crystal  method  remark  0 K thermochemical limit for the reaction [eV]
the gas-phase ion-pair formation e⁻ + GaMe3(NHMe2) → GaMe3⁻ + HNMe2⁺ + e⁻  PBE0-D3(BJ)//ωB97X-D3(BJ)  not checked against measurements  9.00
the gas-phase dissociative ionization e⁻ + SnMeBr → SnMe + Br⁺ + 2 e⁻  ωB97M-V//ωB97X-D3(BJ)  not checked against measurements  15.07